Calculated properties

We ran PBEsol+D3(BJ) on As₂GaIn in Cm (Cm site ordering, fraction of unlike pairs = 39%) (remark: doubtful: it includes the strain energy of another functional's geometry) and found that its E_rel (reference: Cm ordering, 56% unlike pairs) is 3.922 meV atom⁻¹.
We ran PBE+D3 on AlGaN₂ in Cm (Cm site ordering, fraction of unlike pairs = 50%) (remark: doubtful: it includes the strain energy of another functional's geometry) and found that its E_rel (reference: Cm ordering, 56% unlike pairs) is 1.157 meV atom⁻¹.
When MgZnO2 in Cm (Cm order with 50% unlike pairs) is calculated with MACE-MPA-0 (machine-learned potential), the E_rel (reference: Cm ordering, 56% unlike pairs) is 1.722 meV atom⁻¹.